Simulation summary

| Formula | Space group | Theory | Remark | Result |
|---|---|---|---|---|
| tetragonal V2Co9Ni | P4/mmm, no. 123 | r2SCAN meta-GGA | - | average interband dielectric loss factor ε″ over the 800–2500 nm band 60 |
| Nb3RuIr2 | Cmmm | r2SCAN meta-GGA | - | imaginary dielectric function ε2 (interband only) at 0.5 eV 62; imaginary dielectric function ε2 (interband only) at 0.75 eV 27; imaginary dielectric function ε2 (interband only) at 1 eV 13; imaginary dielectric function ε2 (interband only) at 1.25 eV 8.8; imaginary dielectric function ε2 (interband only) at 1.5 eV 9.1; imaginary dielectric function ε2 (interband only) at 2 eV 30 |
| Zn2IBr3 | Pmm2 | r²SCAN+rVV10 | - | theoretical smallest direct gap 2.62 eV; theoretical Eg (with SOC) 2.31 eV |
| monoclinic Sc2Zr4Al3N3 | C2/c, no. 15 | r2SCAN meta-GGA | - | occupation n_2p per N atom 4.1; barycentre of the filled part of the N 2p band referenced to the Fermi energy -4.90 eV |
| tetragonal Zr3Ag2 | I4/mmm, no. 139 | r2SCAN meta-GGA | - | resistivity–mean free path product along the worst axis 21.0 ×10⁻¹⁶ Ω m² |
| tetragonal BaNiPdSn2 | I-4m2, no. 119 | r2SCAN meta-GGA | - | ρ_calc 7.33 g/cm³ |
| monoclinic aluminum orthovanadate | C2/m, no. 12 | HSE06 hybrid DFT | - | theoretical smallest direct gap 3.93 eV; theoretical Eg (with SOC) 3.87 eV |
| orthorhombic CaYCuTeSe2 | Cmcm, no. 63 | r²SCAN+rVV10 | elastically unstable | ρ_calc 5.25 g/cm³ |
| orthorhombic AgMg2F5 | Cmcm, no. 63 | r²SCAN shifted to the HSE06 gap | - | refractive index along the a axis at 589 nm 1.48; refractive index along the b axis at 589 nm 1.49; refractive index along the c axis at 589 nm 1.48 |
| monoclinic Y2ScIn3Te6 | C2/m, no. 12 | r²SCAN+rVV10 | - | theoretical band gap 0.00 eV |
| monoclinic Cs2VOF4·H2O | C2/c, no. 15 | r²SCAN+U shifted to the HSE06 gap | - | n∞ 1.57; high-frequency dielectric constant ε∞ 2.46; refractive index at 589 nm 1.58; long-wavelength refractive-index anisotropy 0.122; birefringence at a wavelength of 589 nm 0.131; Abbe number 62 |
| trigonal CaMgCu2P2 | P-3m1, no. 164 | r2SCAN meta-GGA | - | volume per atom 16.7 Å3/atom |
| triclinic C18H34Ge4S2 | P-1, no. 2 | r²SCAN+rVV10 shifted to the HSE06 gap | - | n∞ 1.76; high-frequency dielectric constant ε∞ 3.11; refractive index at 589 nm 1.84; long-wavelength refractive-index anisotropy 0.257; birefringence at a wavelength of 589 nm 0.373; Abbe number 11 |
| orthorhombic NbCo2B4 | Immm, no. 71 | r2SCAN meta-GGA | - | density of states at the Fermi energy 0.24 per eV per atom |
| orthorhombic Mg6NiFeO8 | Pmmm, no. 47 | r²SCAN+U | - | me* 2.60 m_0 |
| triclinic C16H15Br3S2 | P-1, no. 2 | r²SCAN+rVV10 | - | m* of holes at 10° from the normal to (001) 1.1 m_0; hole effective mass at 13° from the a axis 9.0 m_0; mh* (8° from b*) 21 m_0 |
| trigonal Hf6O | P-31m, no. 162 | r2SCAN meta-GGA | - | ħω_p 3.12 eV; root-mean-square Fermi velocity 4.11 ×10⁵ m/s; resistivity–mean free path product (ρλ) 21.5 ×10⁻¹⁶ Ω m²; minimum plasma frequency 2.51 eV; maximum plasma frequency 4.07 eV; ρλ product along the best axis 13.1 ×10⁻¹⁶ Ω m² |
| orthorhombic RbK2MgBr5 | Immm, no. 71 | HSE06 hybrid DFT | - | theoretical smallest direct gap 5.04 eV; theoretical Eg (with SOC) 4.98 eV |
| WC-type HfS | P-6m2 | r2SCAN meta-GGA | - | bulk modulus 160 GPa |
| AcOF | R-3m | r²SCAN shifted to the HSE06 gap | - | direct absorption onset at α = 1 μm⁻¹ 6.08 eV; theoretical absorption onset energy minus bandgap 0.74 eV; direct absorption onset at α = 10 μm⁻¹ 6.87 eV; 589 nm absorption coefficient due to k-conserving transitions 0.00 per μm; ideal solar cell efficiency η (thickness L = 0.5 μm, direct absorption) 0.0 % |
| orthorhombic Tb3Cu4Ge4 | Immm, no. 71 | r2SCAN meta-GGA | - | ħω_p 3.18 eV; root-mean-square Fermi velocity 6.06 ×10⁵ m/s; resistivity–mean free path product (ρλ) 31.1 ×10⁻¹⁶ Ω m²; minimum plasma frequency 2.53 eV; maximum plasma frequency 3.88 eV; ρλ product along the best axis 22.4 ×10⁻¹⁶ Ω m² |
| monoclinic Ag2Zn3Al2 | C2/m, no. 12 | r2SCAN meta-GGA | - | volume per atom 15.9 Å3/atom |
| tetragonal CaYAg | I4mm, no. 107 | r2SCAN meta-GGA | - | occupation n_4d per Y atom 2.2; barycentre of the filled part of the Y 4d band referenced to the Fermi energy -1.25 eV; occupation n_4d per Ag atom 9.8; barycentre of the filled part of the Ag 4d band referenced to the Fermi energy -5.17 eV |
| tetragonal Mg4ZrAg | P4/mmm, no. 123 | r2SCAN meta-GGA | - | electric field gradient Vzz at Zr 5.32 ×10²¹ V/m²; EFG asymmetry (Zr) 0.00; unsigned quadrupole coupling constant (QCC) of Zr 22.6 MHz; highest Zr NQR frequency 6.79 MHz; electric field gradient Vzz at Ag -0.92 ×10²¹ V/m²; EFG asymmetry (Ag) 0.00 |